Simulation summary

Q: What does DFT-PBEsol give for SbNbS4 in I-4 (remark: without LO-TO splitting)?
A: The highest optical phonon frequency at Γ is 398 1/cm.

Q: What does PW91 give for In2PAs in P-4m2 (ε_biax = +2% in the (110) plane)?
A: The average volume per atom is 28.2 Å³/atom.

Q: What does PET-OMAD-S (machine-learned potential) give for Pt3TeSe3S2 in R3?
A: The E_f is -0.39 eV per atom.

Q: What does DFT-PBEsol give for ZrTa in P-3m1?
A: The ρ is 11.39 g cm⁻³, the mean nearest-neighbour distance is 2.949 angstrom, the unit cell dimension a is 2.949 angstrom, the cell length c is 10.54 angstrom and the mean distance d_avg of the 12 nearest atoms from the Ta site is 3.011 angstrom.

Q: What does DFT-PBEsol give for BTO in Cmcm (under an applied pressure of 4 GPa)?
A: The isotropic shear modulus μ (Hill approximation) is 92.94 GPa, the Young's modulus (Voigt–Reuss–Hill average) is 236.8 GPa and the enthalpy difference with respect to the Pm-3m structure is 231.1 meV atom⁻¹.
Experiment gives BaTiO3 (P4mm) at ambient pressure a shear modulus of 37 GPa (298 K) and a Young's modulus of 110 GPa (ceramic, poled).

Q: What does DFT-r2SCAN give for 3C-silicon carbide?
A: The calculated min. direct gap is 5.048 eV.
When it is measured, the smallest direct gap is 6.0 eV (cubic, 300 K).

Q: What does WC give for a two-dimensional structure of BiSbSeTe2 (ε_biax = +2% in plane)?
A: The calculated bandgap energy is 0.49 eV.

Task: estimate the DFT (LDA) result for HfSe2 in P63/mmc (remark: doubtful).
Answer: average DOS within approximately ±0.2 eV of the Fermi level 0.165 states/eV per atom

Q: What does DFT-PBE give for MgZnO2 in P4/mmm (ε_biax = +2% in the (001) plane)?
A: The average volume per atom is 10.1 Å³/atom.

Q: What does DFT-r2SCAN give for SnSi3C4 in P-43m (-3.6% uniaxial strain along [111])?
A: The strain energy E_s is 22.56 meV atom⁻¹ and the axial stress under uniaxial loading (tensile positive) is -17.36 GPa.

Q: What does DFT-PBEsol give for hafnium oxysulfide in P213 (ε_biax = +0.75% in the (001) plane)?
A: The average volume per atom is 15.0 Å³/atom.

Q: What does PET-OMat-S (machine-learned potential) give for Ru3Ir2Co in P-3m1 (uniaxial strain ∥ [0001]: -0.75%)?
A: The strain energy E_s is 1.268 meV atom⁻¹ and the axial stress under uniaxial loading (tensile positive) is -4.018 GPa.